non-crystalline GeS₂, reaction S-S + NH3 → S-NH2 + H-S of one molecule with one S-S bond, at one 2.02 Å bond picked as typical, with the attacked S bonded to 1 S and 1 Ge, and the leaving S to 1 S and 1 Ge at an angle of 105° to the bond, with the molecule beside it, before it reacts by r2SCAN+rVV10 (remark: a learned potential made the glass) → distance from the attacked S to the leaving S 2.02 Å, distance from the attacked S to the molecule's N 4.62 Å, distance from the molecule's N to the transferred H 1.02 Å, distance from the leaving S to the transferred H 4.72 Å